Simulation summary

Formula, Space group, System, Theory, Result
C22H24Se4, "P-1, #2", lattice fixed to that of C22H24S4, r²SCAN+D3(BJ), mean nearest-neighbour (NN) spacing 1.216 Å; average of the 2 shortest interatomic distances from the Se site 1.893 Å
YScAlIn3Te6, "P1, #1", -, PET-OMat-S (machine-learned potential), compression modulus 25 GPa